DFT results

Compound	System	Functional	Remark	Fermi level, counted upwards from the conduction band minimum, at which the ion takes two electrons and parts into a neutral O vacancy and a distant ion (charge +1) [eV]
F on O's site in amorphous InGaZnO4 of low density (4.75 g/cm³)	at an O site originally bonded to Ga at 1.82 Å, In at 2.07 Å, In at 2.17 Å	HSE06 (relaxed in HSE06)	a learned potential made the glass; not checked against measurements; one site in one model	0.14